Crystal, System, Theory, Remark, Zn 1s BE shift (initial state only) vs. mean Zn BE of the defect-free film [eV], "Zn 1s BE shift (initial state only, same atom, defective minus pristine) [eV]"
amorphous 1:3:6 indium-gallium-zinc oxide, "Zn atom (bonded to 3 O and 1 H; to 4 O without the defect; 1.65 Å from the defect) at an O vacancy with one H 2.9 Å away (charge -1; as H on metal; the missing O was bonded to 1 Ga and 2 Zn; the metals nearest to the vacant site are Ga at 1.5 Å, Zn at 1.7 Å, Zn at 1.8 Å, Zn at 2.7 Å and Ga at 3.3 Å)", r²SCAN, "not checked against measurements; a learned potential made the glass; metals trap two of the electrons, and in HSE06 such forms are almost never as stable as charge +1; without the cell's charged background, about 0.2 eV higher per unit of positive charge; with the core hole its sign may differ", 0.85, 0.48
amorphous In-Zn oxide (In:Zn = 1:3), "Zn atom (bonded to 4 O; 2.91 Å from the defect) at interstitial H (charge -1; as a hydroxyl; nearest metals Zn at 2.3 Å, Zn at 2.5 Å, Zn at 2.7 Å, In at 2.7 Å and In at 2.7 Å)", r²SCAN, "not checked against measurements; a learned potential made the glass; it may ionize in a larger cell; metals trap two of the electrons, and in HSE06 such forms are almost never as stable as charge +1; without the cell's charged background, about 0.2 eV higher per unit of positive charge; with the core hole its sign may differ", 0.11, -0.30
amorphous Ga-Zn-O with Ga:Zn = 1:2, "Zn atom (neighbours O at 1.84, 1.87 and 1.92 Å; nearest metal Zn at 2.98 Å; 2.12 Å from the defect) at an O vacancy (charge +2; the missing O was bonded to 4 Zn; nearest metals Zn at 1.9 Å, Zn at 2.1 Å, Zn at 2.4 Å, Zn at 3.0 Å and Zn at 3.3 Å)", r²SCAN, "not checked against measurements; a learned potential made the glass; without the cell's charged background, about 0.2 eV higher per unit of positive charge; with the core hole its sign may differ", 0.98, 0.92
amorphous 1:4:1 indium-gallium-zinc oxide, "Zn atom (bonded to 3 O; to 4 O without the defect; 2.51 Å from the defect) at interstitial H (charge -1; as a hydroxyl; nearest metals Ga at 2.4 Å, Zn at 2.5 Å, Ga at 2.8 Å, In at 2.8 Å and Zn at 3.0 Å)", r²SCAN, "not checked against measurements; a learned potential made the glass; metals trap two of the electrons, and in HSE06 such forms are almost never as stable as charge +1; without the cell's charged background, about 0.2 eV higher per unit of positive charge; with the core hole its sign may differ", 0.47, 0.19
amorphous In-Zn-O with In:Zn = 1:2, "Zn atom (bonded to 4 O; 2.27 Å from the defect) at interstitial H (charge +1; as a hydroxyl; nearest metals Zn at 2.3 Å, In at 2.7 Å, Zn at 2.8 Å, In at 2.9 Å and Zn at 3.0 Å)", r²SCAN, "not checked against measurements; a learned potential made the glass; includes a lasting rearrangement of the glass; without the cell's charged background, about 0.2 eV higher per unit of positive charge; with the core hole its sign may differ", 0.11, 0.08
amorphous In-Zn-O with In:Zn = 1:5, "Zn atom (bonded to 4 O; 3.29 Å from the defect) at an O vacancy holding two H (charge +2; as one H on metal and a hydroxyl; the missing O was bonded to 2 In and 2 Zn; nearest metals Zn at 1.8 Å, In at 2.4 Å, In at 2.4 Å, Zn at 2.8 Å and Zn at 3.6 Å)", r²SCAN, "not checked against measurements; a learned potential made the glass; without the cell's charged background, about 0.2 eV higher per unit of positive charge; with the core hole its sign may differ", 0.28, 0.06
amorphous 3:2:1 indium-gallium-zinc oxide, "Zn atom (bonded to 6 O; to 5 O without the defect; 3.01 Å from the defect) at interstitial H (charge -1; as a hydroxyl; nearest metals Zn at 2.4 Å, Zn at 2.6 Å, Ga at 2.7 Å, In at 2.7 Å and In at 3.0 Å)", r²SCAN, "not checked against measurements; a learned potential made the glass; metals trap two of the electrons, and in HSE06 such forms are almost never as stable as charge +1; includes a lasting rearrangement of the glass; without the cell's charged background, about 0.2 eV higher per unit of positive charge; with the core hole its sign may differ", -0.27, -0.04
amorphous In-Ga-Zn oxide (In:Ga:Zn = 2:1:3), "Zn atom (bonded to 4 O; 3.26 Å from the defect) at an O vacancy holding one H (charge -1; as H on metal; the missing O was bonded to 2 In and 2 Zn; nearest metals In at 1.4 Å, In at 2.3 Å, Zn at 2.4 Å, Zn at 3.1 Å and Zn at 3.1 Å)", r²SCAN, "not checked against measurements; a learned potential made the glass; it may ionize in a larger cell; metals trap two of the electrons, and in HSE06 such forms are almost never as stable as charge +1; without the cell's charged background, about 0.2 eV higher per unit of positive charge; with the core hole its sign may differ", 0.17, -0.06
amorphous 1:3:2 indium-gallium-zinc oxide, "Zn atom (neighbours O at 2.02, 2.03, 2.03 and 2.17 Å; H at 1.83 Å; nearest metal Zn at 2.96 Å; 1.83 Å from the defect) at interstitial H (charge -1; as H on metal; nearest metals Zn at 1.8 Å, In at 2.0 Å, Zn at 2.6 Å, Ga at 2.8 Å and Ga at 2.9 Å)", r²SCAN, "not checked against measurements; a learned potential made the glass; usually not the lowest form at this charge; without the cell's charged background, about 0.2 eV higher per unit of positive charge; with the core hole its sign may differ", 0.16, -0.18
amorphous Ga-Zn-O with Ga:Zn = 2:1, "Zn atom (bonded to 4 O; 2.59 Å from the defect) at interstitial H (charge -1; as a hydroxyl; nearest metals Ga at 2.4 Å, Zn at 2.5 Å, Zn at 2.6 Å, Zn at 2.6 Å and Ga at 2.7 Å)", r²SCAN, "not checked against measurements; a learned potential made the glass; metals trap two of the electrons; includes a lasting rearrangement of the glass; without the cell's charged background, about 0.2 eV higher per unit of positive charge; with the core hole its sign may differ", -0.27, -0.05
amorphous 1:2:1 indium-gallium-zinc oxide, "Zn atom (bonded to 5 O; 2.87 Å from the defect) at an O vacancy holding two H (charge +2; as one H on metal and a hydroxyl; the missing O was bonded to 2 Ga and 1 Zn; nearest metals Ga at 1.6 Å, Zn at 2.7 Å, Ga at 2.8 Å, Ga at 2.8 Å and Ga at 3.1 Å)", r²SCAN, "not checked against measurements; a learned potential made the glass; without the cell's charged background, about 0.2 eV higher per unit of positive charge; with the core hole its sign may differ", -0.11, 0.01
amorphous InGaZnO4 cooled from the melt at 270 K/ps, "Zn atom (with a share of the trapped electrons; neighbours O at 1.98, 2.17 and 2.20 Å; nearest metal In at 2.58 Å; 1.57 Å from the defect) at an O vacancy with one H 3.0 Å away (charge -1; as H on metal; the missing O was bonded to 1 In, 1 Ga and 1 Zn; the metals nearest to the vacant site are Zn at 1.6 Å, In at 2.0 Å, Ga at 2.5 Å, Zn at 3.1 Å and Zn at 3.5 Å)", r²SCAN, "not checked against measurements; a learned potential made the glass; it may ionize in a larger cell; metals trap two of the electrons, and in HSE06 such forms are almost never as stable as charge +1; includes a lasting rearrangement of the glass; without the cell's charged background, about 0.2 eV higher per unit of positive charge; with the core hole its sign may differ", 0.67, 0.59
amorphous In-Ga-Zn oxide (In:Ga:Zn = 1:1:4), "Zn atom (bonded to 4 O; to 5 O without the defect; 2.67 Å from the defect) at interstitial H (charge -1; as a hydroxyl; nearest metals Zn at 2.5 Å, Zn at 2.7 Å, Zn at 2.8 Å, Zn at 2.8 Å and Ga at 3.0 Å)", r²SCAN, "not checked against measurements; a learned potential made the glass; metals trap two of the electrons, and in HSE06 such forms are almost never as stable as charge +1; without the cell's charged background, about 0.2 eV higher per unit of positive charge; with the core hole its sign may differ", 0.23, 0.11
amorphous In-Zn oxide (In:Zn = 1:1), "Zn atom (neighbours O at 1.97, 1.98, 2.02 and 2.10 Å; nearest metal Zn at 2.95 Å; 2.08 Å from the defect) at an O vacancy (charge +2; the missing O was bonded to 2 In and 2 Zn; nearest metals Zn at 2.1 Å, In at 2.3 Å, Zn at 2.5 Å, In at 3.0 Å and In at 3.6 Å)", r²SCAN, "not checked against measurements; a learned potential made the glass; includes a lasting rearrangement of the glass; without the cell's charged background, about 0.2 eV higher per unit of positive charge; with the core hole its sign may differ", 0.57, 0.55
amorphous Ga-Zn oxide (Ga:Zn = 1:1), "Zn atom (bonded to 4 O; 2.85 Å from the defect) at interstitial H (charge -1; as a hydroxyl; nearest metals Zn at 2.3 Å, Zn at 2.4 Å, Ga at 2.6 Å, Zn at 2.9 Å and Ga at 2.9 Å)", r²SCAN, "not checked against measurements; a learned potential made the glass; metals trap two of the electrons; includes a lasting rearrangement of the glass; without the cell's charged background, about 0.2 eV higher per unit of positive charge; with the core hole its sign may differ", -0.09, 0.00
amorphous 1:1:2 indium-gallium-zinc oxide, "Zn atom (bonded to 4 O; 3.64 Å from the defect) at an O vacancy holding one H (charge +1; as H on metal; the missing O was bonded to 2 Ga and 1 Zn; nearest metals Ga at 1.8 Å, Zn at 2.2 Å, Ga at 2.9 Å, Zn at 3.1 Å and Zn at 3.2 Å)", r²SCAN, "not checked against measurements; a learned potential made the glass; includes a lasting rearrangement of the glass; without the cell's charged background, about 0.2 eV higher per unit of positive charge; with the core hole its sign may differ", 0.10, 0.30
amorphous 5:1:3 indium-gallium-zinc oxide, "Zn atom (bonded to 4 O; 2.74 Å from the defect) at interstitial H (charge -1; as a hydroxyl; nearest metals Zn at 2.3 Å, Zn at 2.4 Å, In at 2.5 Å, Zn at 2.7 Å and Ga at 2.8 Å)", r²SCAN, "not checked against measurements; a learned potential made the glass; the structure isn't a minimum in HSE06; it may ionize in a larger cell; metals trap two of the electrons, and in HSE06 such forms are almost never as stable as charge +1; includes a lasting rearrangement of the glass; without the cell's charged background, about 0.2 eV higher per unit of positive charge; with the core hole its sign may differ", 0.03, -0.31
amorphous Ga-Zn-O with Ga:Zn = 1:5, "Zn atom (bonded to 4 O; 2.52 Å from the defect) at interstitial H (charge -1; as a hydroxyl; nearest metals Zn at 2.3 Å, Zn at 2.5 Å, Zn at 2.8 Å, Zn at 3.0 Å and Zn at 3.4 Å)", r²SCAN, "not checked against measurements; a learned potential made the glass; metals trap two of the electrons, and in HSE06 such forms are almost never as stable as charge +1; includes a lasting rearrangement of the glass; without the cell's charged background, about 0.2 eV higher per unit of positive charge; with the core hole its sign may differ", 0.21, 0.27
amorphous 5:1:6 indium-gallium-zinc oxide, "Zn atom (bonded to 4 O; 3.72 Å from the defect) at an O vacancy (charge 0; the missing O was bonded to 2 In and 2 Zn; nearest metals In at 1.6 Å, In at 1.9 Å, Zn at 2.3 Å, Zn at 2.7 Å and Zn at 2.9 Å)", r²SCAN, not checked against measurements; a learned potential made the glass; with the core hole its sign may differ, 0.01, -0.08
amorphous Ga-Zn oxide (Ga:Zn = 5:1), "Zn atom (with a share of the trapped electrons; neighbours O at 1.95, 2.08 and 2.39 Å; nearest metal Ga at 2.36 Å; 2.25 Å from the defect) at interstitial H (charge -1; as a hydroxyl; nearest metals Zn at 2.2 Å, Ga at 2.6 Å, Ga at 2.7 Å, Ga at 2.8 Å and Ga at 2.9 Å)", r²SCAN, "not checked against measurements; a learned potential made the glass; metals trap two of the electrons; includes a lasting rearrangement of the glass; without the cell's charged background, about 0.2 eV higher per unit of positive charge; with the core hole its sign may differ", 0.89, 0.88
amorphous In-Zn-O with In:Zn = 2:1, "Zn atom (bonded to 5 O; 3.08 Å from the defect) at an O vacancy holding one H (charge -1; as H on metal; the missing O was bonded to 4 In; nearest metals In at 2.0 Å, In at 2.2 Å, In at 2.3 Å, In at 2.6 Å and Zn at 3.5 Å)", r²SCAN, "not checked against measurements; a learned potential made the glass; it may ionize in a larger cell; metals trap two of the electrons, and in HSE06 such forms are almost never as stable as charge +1; without the cell's charged background, about 0.2 eV higher per unit of positive charge; with the core hole its sign may differ", 0.07, 0.07